Task: estimate the transition-state theory on HSE06-D3(BJ)//r2SCAN+rVV10 result for bis(ethylcyclopentadienyl)ruthenium adsorbed on a full inhibitor layer of (dimethylamino)trimethylsilane (bound by SiMe3(NMe2) + H* → SiC3H9* + C2H7N; 2.7 per nm²) on amorphous MoO3 with 4.1 OH per nm² (a model of molybdenum's native oxide) (1.46 nm² cell) (remark: not checked against measurements; one patch of a glass that a learned potential made; with estimated vibrations).
Answer: Arrhenius parameter E_a of molecular desorption at 250 °C 0.76 eV, log10 of the molecular desorption rate constant in s⁻¹ at 150 °C 9.2, log10 of the molecular desorption rate constant in s⁻¹ at 250 °C 10.9 and log10 of the molecular desorption rate constant in s⁻¹ at 350 °C 12.1

Q: What does transition-state theory on ωB97M-V//r2SCAN+rVV10 give for tricarbonyl(trimethylenemethane)ruthenium adsorbed on a full inhibitor layer of (dimethylamino)trimethylsilane (bound by SiMe3(NMe2) + H* → SiC3H9* + C2H7N; 2.5 per nm²), less one molecule per cell, on alpha-cristobalite SiO2(101) with 4.9 surface hydroxyls per nm² present as single silanols (1.63 nm² surface unit cell) (remark: not checked against measurements; with estimated vibrations)?
A: The Arrhenius parameter E_a of molecular desorption at 250 °C is 0.68 eV, the log10 of the molecular desorption rate constant in s⁻¹ at 150 °C is 9.4, the log10 of the molecular desorption rate constant in s⁻¹ at 250 °C is 11.0 and the log10 of the molecular desorption rate constant in s⁻¹ at 350 °C is 12.0.

Task: estimate the transition-state theory on r2SCAN+rVV10 result for methoxo(methyl)bis(methylcyclopentadienyl)hafnium adsorbed on H/Ru(0001) (θ = 1 ML, fcc hollows) (1.01 nm² surface unit cell) (remark: not checked against measurements; another reaction may be faster; crowded by its periodic images).
Answer: Arrhenius parameter E_a of molecular desorption at 250 °C 0.82 eV, log10(ν_des / s⁻¹) for desorption of the intact molecule at 250 °C 18.6, log10 of the molecular desorption rate constant in s⁻¹ at 150 °C 8.8, log10 of the molecular desorption rate constant in s⁻¹ at 250 °C 10.7, log10 of the molecular desorption rate constant in s⁻¹ at 350 °C 12.0 and log10 of the molecular desorption rate constant in s⁻¹ at 450 °C 12.9

Q: What does transition-state theory on rev-vdW-DF2//r2SCAN+rVV10 give for H2O adsorbed on a full inhibitor layer of aniline (bound by aniline → C6H6N* + ½ H2; 2.7 per nm²) on bare W(110) (1.48 nm² cell) (remark: r2SCAN+rVV10 missed its lab check on layers' densities and losses)?
A: The Arrhenius parameter E_a of molecular desorption at 250 °C is 0.25 eV, the log10 of the molecular desorption rate constant in s⁻¹ at 150 °C is 12.3 and the log10 of the molecular desorption rate constant in s⁻¹ at 250 °C is 12.8.